First-principles data

Compound	Case	Method	Remark	Result
thermal atomic layer deposition of Ir on Ir(111) using IrCl₃, O₂ and H₂, pulsed in that order	doses: 10 Pa for 2 s then 100 Pa for 10 s then 100 Pa for 10 s, with 5 s purges	a mean-field microkinetic model on optB88-vdW//rev-vdW-DF2 (worse than guessing on published processes)	this model missed its lab check; unlimited, CVD-like growth from an endless supply of gas; the outcome rests on a by-product's vapour pressure, which is very unsure	net Ir growth per cycle (400 °C) 1500 atoms/nm²
thermal ALD of IrSi on Si-terminated IrSi(011) (axes b < a < c) from Ir(C2H4)2Cp, then SiH4	doses: 10 Pa for 2 s then 100 Pa for 10 s, with 5 s purges	a mean-field microkinetic model on optB88-vdW//rev-vdW-DF2 (worse than guessing on published processes)	this model missed its lab check; growth from the precursor alone may be false; the model has no sink for the precursor's carbon, so any that stays limits growth; self-limited growth, off the film's composition, with solid SiC favoured	net Ir growth per cycle (300 °C) 3.3 atoms/nm²; net Si growth per cycle (300 °C) 5.5 atoms/nm²